Formula; Symmetry; Functional; Cell volume per atom [Å^3/atom]
hexagonal Sc2AlO; P63/mmc, no. 194; HSE12s; 15.5